compound  space group  case  functional  remark  ω$_{max}$(Γ) [1/cm]  experiment
LaAuSi  P6$_3$/mmc  -  MACE-MPA-0 (machine-learned potential)  without LO-TO splitting  236  -
Ga$_2$BiSbO$_8$  Immm  -  r²SCAN  without LO-TO splitting  754  -
Rb$_2$Na$_2$ThO$_4$  C2/m  -  r²SCAN+D4  without LO-TO splitting  528  -
ZrSn$_2$Te$_6$  P$\bar{3}$1m  -  rVV10  without LO-TO splitting  170  -
Rb2TlI3  Immm  +0.75% biaxial strain in the (001) plane  HISS+SOC  without LO-TO splitting  80  -
MgZnTe$_2$  P$\bar{4}$m2  -  HSE  without LO-TO splitting  300  -
Cd$_2$HfO$_4$  C2/m  -  GGA-PBEsol  without LO-TO splitting  665  -
Hf$_3$SnSe$_6$Te$_2$  P2/m  -  r²SCAN+D3(BJ)  without LO-TO splitting  217  -
NH$_4$At  Imm2  -  GGA-PBEsol  without LO-TO splitting  3260  -
IrCu2Al  I4/mmm  -  GGA-PBEsol  without LO-TO splitting  296  -
wurtzite beryllium oxide  -  [11$\bar{2}$0]–[0001] shear strain: +1.8%  r²SCAN  without LO-TO splitting  891  unstrained BeO (bromellite, P63mc): highest zone-centre phonon = 1097 cm⁻¹ (Raman)
ZnTl$_2$SiP$_4$  I$\bar{4}$2m  -  rev-vdW-DF2  without LO-TO splitting  427  -
W3MoS5Se3  P3m1  +1.6% uniaxial strain along [11-20], other dimensions held  CHGNet 0.3.0+D3(BJ) (machine-learned potential)  without LO-TO splitting  384  -
B$_2$Cl$_3$I$_3$  P$\bar{6}$  pressure: 1.5 GPa  rVV10  without LO-TO splitting  879  -
Sc$_6$Cr$_2$InS$_3$  C2/m  -  MACE-MPA-0 (machine-learned potential)  not the ground state; without LO-TO splitting  311  -
Sn$_3$CGe$_2$  I$\bar{4}$m2  -  DFT-LDA  without LO-TO splitting  463  -